Simulation summary

PBE0-D3(BJ)/SMD//B3LYP-D4 with 12 explicit outer waters gives the substitution of C3H4N2 for H2O in aqueous [Zn(C3H4N2)2(H2O)4]²⁺ to form [Zn(C3H4N2)3(H2O)3]²⁺ (ligand, in any protonation state: imidazole) (remark: the same calculation in ωB97M-V/SMD missed its lab check; the method's mean absolute error on like measurements is 3.3 log units) a log₁₀ K_bind (25 °C) of 4.0.

transition-state theory on PBEsol with r2SCAN+rVV10's prefactor gives a lone W adatom on the Zr-alloyed Ru(0001) surface, with Zr in 25% of top-layer sites (remark: not checked against measurements; the added element's arrangement is assumed) a Γ_hop per path in the easiest direction at 25 °C of 4.1e-29 s⁻¹, a Γ_hop per path in the easiest direction at 100 °C of 6.9e-21 s⁻¹, a Γ_hop per path in the easiest direction at 250 °C of 1.7e-11 s⁻¹ and a Γ_hop per path in the easiest direction at 400 °C of 2.7e-06 s⁻¹.

HISS predicts that H_int in a-InGaSnZnO, In:Ga:Sn:Zn = 2:1:1:2 (remark: a learned potential made the glass; leaves out levels buried in the valence band) has a σ of the occupied KS level of H over sites, charge -1 of 0.20 eV.

r2SCAN+rVV10 predicts that the reaction O-Fe(iPr-amd)* + NH3 → O-Fe(NH2)* + HiPr-amd (co-reactant's ligand exchange; following O-H* + Fe(iPr-amd)2 → O-Fe(iPr-amd)* + HiPr-amd; the grafted Fe is bonded to one O and one OH of the surface; iPr-amd = N,N'-diisopropylacetamidinato) on α-cristobalite SiO2(101) with 4.9 single silanols per nm² (1.63 nm² cell) has a q_Bader of the reacting Fe atom at the TS of 1.36 e and a q_Bader of the reacting H atom at the TS of 0.51 e.

HSE predicts that Zn-site Bi (BiZn) in zinc-blende ZnS (F-43m) (remark: spin-orbit coupling matters here, and is left out; the host's gap may be too narrow) has a transition level ε(+/0) measured from the VBM of 2.45 eV, a transition level ε(+/0) measured down from the CBM of 0.93 eV, a transition level ε(0/-) measured from the VBM of 3.07 eV and a transition level ε(0/-) measured down from the CBM of 0.31 eV.

RPBE on rescaled rev-vdW-DF2 geometries gives upward diffusion of subsurface oxygen at the Al/Co-terminated (110) facet of CoAl (subsurface (up to 2.15 Å deep) → surface, most stable site of each, for the weakest-bound O at 4.4 atoms/nm² (3/cell), others still adsorbed) (remark: not checked against measurements; a lower route may have been missed; the saddle leads to a state with another adatom moved) an overall electronic energy barrier (w/o ZPVE) of 0.49 eV.

r2SCAN+rVV10 gives the etch step (*C)3Si• + SF4(g) → (*C)3SiF + SF3(g) (the dangling bond taking F from SF4) on 4H-SiC(0001):H (1 H per top Si) (lateral cell size: 0.98 nm²) (remark: on the hexagonally stacked one of this polytype's two terraces) a Si-F distance at the transition state (a bond that the reaction forms) of 2.33 Å, a fluorine–sulfur separation in the transition state for the bond that breaks of 1.84 Å and a lower-bound value of the transition structure's imaginary frequency of 383 cm⁻¹.

PBE0-D3(BJ)//ωB97X-D3(BJ) predicts that the gas-phase protolysis TaCp(CO)4 + N2H4 → Ta(NH2NH)(CO)4 + CpH (remark: the same calculation in ωB97M-V missed its lab check on transition metals' reaction enthalpies) has a ΔH_rxn at 298 K of 124.8 kJ mol⁻¹.